## Fe4CoMgO8 in C2/m, monoclinic
G₀W₀@HSE06 results
G0W0/HSE06 lowest spin-allowed direct bandgap: 2.63 eV
CBM spin splitting ΔE_CBM (G₀W₀/HSE06): 0.75 eV
G0W0 quasiparticle band gap with an HSE06 starting point: 2.56 eV
VBM exchange splitting ΔEex (G₀W₀/HSE06): 0.50 eV

## rutile-type VF2
G₀W₀@HSE06 results
G0W0/HSE06 lowest spin-allowed direct bandgap: 5.65 eV
CBM spin splitting ΔE_CBM (G₀W₀/HSE06): 0.00 eV
G0W0 quasiparticle band gap with an HSE06 starting point: 5.62 eV
VBM exchange splitting ΔEex (G₀W₀/HSE06): 0.00 eV

## CrCaF6 in R-3, rhombohedral
G₀W₀@HSE06 results
G0W0/HSE06 lowest spin-allowed direct bandgap: 4.95 eV
CBM spin splitting ΔE_CBM (G₀W₀/HSE06): 1.31 eV
G0W0 quasiparticle band gap with an HSE06 starting point: 4.82 eV
VBM exchange splitting ΔEex (G₀W₀/HSE06): 1.76 eV

## gaspéite (NiCO3)
G₀W₀@HSE06 results
G0W0/HSE06 lowest spin-allowed direct bandgap: 6.89 eV
CBM spin splitting ΔE_CBM (G₀W₀/HSE06): 0.00 eV
G0W0 quasiparticle band gap with an HSE06 starting point: 6.89 eV
VBM exchange splitting ΔEex (G₀W₀/HSE06): 0.00 eV